Computed values

At the OFR2 level, a Bi atom occupying a Be lattice site (Bi_Be) in zinc-blende BeSe (F-43m, cubic) (1/27 substitution) (remark: doubtful) shows a total spin magnetic moment of the cell of 0.250 μB and a maximum site-projected spin moment of 0.064 μB.
At the HSE06 level, a neutral Ga-on-Zr antisite (Ga_Zr) (site 3 of 4) in Zr8Ga4CN3 (P-3m1, trigonal) (48 atoms per supercell, pure elements as reference) (remark: doubtful: it includes the strain energy of another functional's geometry) shows a formation energy E_f of 3.2 eV.
At the r2SCAN+D3(BJ) level, the (100) surface of SrO3 (Aea2) (17.6 Å film) shows an E_surf of 0.7 J/m2.
According to PBEsol+D3(BJ), a S atom occupying a Sb lattice site (S_Sb) (7-fold site) in Ba5Sb4 (barium antimonide) (P21/c, monoclinic) (1/16 substitution) (remark: doubtful) has a total spin magnetic moment of the cell of 0.000 μB.
According to PET-OMat-S (machine-learned potential), Si substituting for Al (site 2 of 3) in In2Ga3Al3P8 (Pm) (1 in 6) has a substitution energy of 1.4 eV.
According to AM05, TiRu2Pt2Al3 intermetallic (P4mm, tetragonal) has a density of states N(E) averaged over approximately EF ± 0.4 eV of 0.361 states/eV per atom.
At the r²SCAN level, a neutral C vacancy in Sc4CN (P2/m) (24-atom cell, from the pure elements) shows a formation energy E_f of 2.4 eV.
At the SCAN+rVV10 level, Li2MgMnF6 (lithium magnesium manganese fluoride) (R3, rhombohedral) shows a maximum site-projected spin moment of 4.608 μB.
At the r²SCAN level, the neutral La vacancy (V_La) (site 1 of 2) in MgLaSn intermetallic (P63/mmc, hexagonal) (36 atoms per supercell, pure elements as reference) (remark: doubtful: it includes the strain energy of another functional's geometry) shows a formation energy E_f of 3.2 eV.
According to HSE06, MgRhGa intermetallic (P31m, trigonal) has a density of states N(E) averaged over approximately EF ± 0.4 eV of 0.303 states/eV per atom.
At the PBEsol level, ordered LaSe0.8S0.2 (I4/mmm, tetragonal) shows a calculated Eg of 0.0 eV.
At the HSE06 level, WPt (Amm2) shows a density of states N(E) averaged over approximately EF ± 0.4 eV of 0.413 states/eV per atom.
At the PBEsol level, a W atom occupying a Sc lattice site (W_Sc) (next to 4 Ga, 3 Pd and 1 Rh) in Sc4RhPdGa2 intermetallic (R-3m, rhombohedral) (1/16 substitution) shows a substitution energy of 2.4 eV.
According to MACE-MPA-0+D3(BJ) (machine-learned potential), CuAg3Hg2Si2Se4Te4 (C2, monoclinic) has an E_f of -0.1 eV/atom.
According to LDA, Mn2CoZn intermetallic (F-43m, cubic) (remark: doubtful: it includes the strain energy of another functional's geometry) has an E_f of 0.2 eV/atom.
According to HSE06, the (11-20) face of TiAgIn intermetallic (P63/mmc, hexagonal) (7.0 Å thick) has a calculated Eg of 0.0 eV.
At the r²SCAN level, the neutral Cd vacancy (V_Cd) (site 2 of 2) in ordered Cd0.5Zn0.5S (Cm, monoclinic) (32 atoms per supercell) shows an average outward displacement of the defect's nearest neighbors of -0.099 angstrom and a maximum displacement of a host atom from its unrelaxed position of 0.142 angstrom.
According to HSEsol, the (010) face of Cu2CdGeSSe3 (Cm, monoclinic) (4.0 Å thick) has an electron affinity of 3.7 eV.
At the PBEsol+D3(BJ) level, the (100) face of Ga2AlN2P (Imm2, orthorhombic) (8.5 Å thick) shows an electron affinity of 3.9 eV.
At the r2SCAN+D3(BJ) level, an O atom occupying a N lattice site (O_N) (site 4 of 4) in YSc6N7 (yttrium scandium nitride) (Immm, orthorhombic) (1/14 substitution) shows a substitution energy of -3.1 eV.
At the r²SCAN level, Ti2ZrMoSe8 (titanium zirconium molybdenum selenide) (C2/m, monoclinic) shows a density of states N(E) averaged over approximately EF ± 0.4 eV of 0.309 states/eV per atom and a maximum site-projected spin moment of 1.585 μB.
According to r²SCAN, an Au atom occupying a Ge lattice site (Au_Ge) in pyrite-type GeN2 (Pa-3, cubic) (1/8 substitution) (remark: doubtful) has a substitution energy of 4.3 eV.
According to HSE06, the (11-20) face of Hf2TaC2N (P3m1, trigonal) (9.6 Å thick) (remark: doubtful: it includes the strain energy of another functional's geometry) has an E_surf of 3.4 J/m2.
According to HSE06, a neutral C-on-Si antisite (site 5 of 5) in Si5C3 (P3m1) (32-atom cell, Si-rich) (remark: doubtful: it includes the strain energy of another functional's geometry) has a formation energy E_f of 3.7 eV.